First-principles data

| formula | system | method | remark | total electron-impact ionization cross section at 10 eV [Å²] | total electron-impact ionization cross section at 12 eV [Å²] | total electron-impact ionization cross section at 15 eV [Å²] | total electron-impact ionization cross section at 20 eV [Å²] | total electron-impact ionization cross section at 30 eV [Å²] | total electron-impact ionization cross section at 50 eV [Å²] |
|---|---|---|---|---|---|---|---|---|---|
| gaseous PtH | name: platinum monohydride | binary-encounter-Bethe (BEB) theory on Hartree-Fock orbitals with an ωB97M-V threshold | not checked against measurements; its ionization threshold is unsure; Hartree-Fock's electronic state may differ from DFT's | 0.0703 | 0.592 | 1.79 | 3.54 | 5.59 | 7.02 |